{"formula": "a free-standing (001) film of 6 cation layers cut from polar orthorhombic (Pca21) Hf0.5Zr0.5O2", "case": "polar axis c, Hf and Zr in alternate planes, 1×2 cell, with 2 × (OH⁻ added on the positive face and H⁺ added on the negative face), doped with 2 In for Hf and 1 O vacancy per 53 Å² cell, dopants in the outermost cation layer at the polarization's positive face", "xc": "LDA on r²SCAN+rVV10 geometries", "remark": "not checked against measurements; includes a lasting rearrangement of the host", "In solution energy with bixbyite In2O3 as the In source and monoclinic HfO2 as the sink [eV per In]": -0.003}
{"formula": "a free-standing (101) film of 6 cation layers cut from anatase (I41/amd) TiO2", "case": "2×1 cell, bare, doped with 2 In for Ti and 1 O vacancy per 39 Å² cell, dopants in the outermost cation layer", "xc": "one-shot HSE06 on r²SCAN+rVV10 orbitals and geometries", "remark": "not checked against measurements", "solution energy (taking up bixbyite In2O3 and giving off rutile TiO2) [eV per In]": 1.188}